Simulation summary

With DFT-r2SCAN, we obtain for an In atom (bonded to 6 O; 3.56 Å from the defect) at an O vacancy (charge +2; the missing O was bonded to 3 In and 1 Ga; nearest metals In at 2.0 Å, Ga at 2.2 Å, In at 2.4 Å, In at 2.8 Å and Zn at 3.5 Å) in amorphous InGaZnO4 of low density (4.75 g/cm³) (remark: not checked against measurements; a learned potential made the glass; without the cell's charged background, about 0.2 eV higher per unit of positive charge; with the core hole its sign may differ) an In 1s binding energy shift in the initial-state approximation, relative to the In mean in the pristine film of 0.40 eV and an initial-state In 1s core-level binding energy shift relative to the same atom in the defect-free structure of 0.02 eV.